formula  space group  theory  result
Ca2(Cl2)(SO4)2  C2/m  r2SCAN shifted to the HSE06 gap  zero-frequency electronic refractive index 1.60; high-frequency dielectric constant ε∞ 2.56; real part of the complex refractive index at 589 nm 1.62; optical birefringence (λ → ∞) 0.122; optical anisotropy Δn (589 nm) 0.129; constringence 62
TaMo2O6  P4_2nm, No. 102  r2SCAN+U shifted to the HSE06 gap  zero-frequency electronic refractive index 2.61; high-frequency dielectric constant ε∞ 6.82; real part of the complex refractive index at 589 nm 2.03; optical birefringence (λ → ∞) 0.125; optical anisotropy Δn (589 nm) 0.754; lowest photon energy with direct absorption coefficient α_dir ≥ 1 μm⁻¹ 1.31 eV
CH6CaN2O10Re2  P-1  r2SCAN+rVV10 shifted to the HSE06 gap  zero-frequency electronic refractive index 1.81; high-frequency dielectric constant ε∞ 3.29; real part of the complex refractive index at 589 nm 1.85; optical birefringence (λ → ∞) 0.064; optical anisotropy Δn (589 nm) 0.067; constringence 32
Li3AuO3  P4_2/mnm, No. 136  r2SCAN shifted to the HSE06 gap  zero-frequency electronic refractive index 2.05; high-frequency dielectric constant ε∞ 4.20; real part of the complex refractive index at 589 nm 2.13; optical birefringence (λ → ∞) 0.405; optical anisotropy Δn (589 nm) 0.467; constringence 18
KLaZnS3  Pnma, No. 62  r2SCAN shifted to the HSE06 gap  zero-frequency electronic refractive index 2.26; high-frequency dielectric constant ε∞ 5.11; real part of the complex refractive index at 589 nm 2.37; optical birefringence (λ → ∞) 0.045; optical anisotropy Δn (589 nm) 0.047; constringence 15
MgV2I6  C2/m  r2SCAN+U+rVV10 shifted to the HSE06 gap  zero-frequency electronic refractive index 2.09; high-frequency dielectric constant ε∞ 4.37; real part of the complex refractive index at 589 nm 2.16; optical birefringence (λ → ∞) 0.064; optical anisotropy Δn (589 nm) 0.076; constringence 23
CsNbB2O6  Pmn2_1, No. 31  r2SCAN shifted to the HSE06 gap  zero-frequency electronic refractive index 1.78; high-frequency dielectric constant ε∞ 3.17; real part of the complex refractive index at 589 nm 1.81; optical birefringence (λ → ∞) 0.020; optical anisotropy Δn (589 nm) 0.022; constringence 34
GaTi2V2Se8  Imm2, No. 44  r2SCAN shifted to the HSE06 gap  zero-frequency electronic refractive index 3.29; high-frequency dielectric constant ε∞ 10.8; real part of the complex refractive index at 589 nm 3.59; optical birefringence (λ → ∞) 0.119; optical anisotropy Δn (589 nm) 0.762; lowest photon energy with direct absorption coefficient α_dir ≥ 1 μm⁻¹ 1.04 eV